At the RPA, on RPBE's structures level, the (0001) surface plane of hexagonal Ni3Fe5Y2B2 in P6mm (sites: 1) shows a Cl adsorption energy (RPA) of -2.38 eV.